{"compound": "CuCd2GaS4 (copper cadmium gallium sulfide)", "space_group": "Cm, no. 8", "system": "neutral Cu-on-Ga antisite, 32-atom supercell, referenced to the pure elements", "method": "LDA", "remark": "doubtful: it includes the strain energy of another functional's geometry", "formation energy E_f [eV]": 1.63}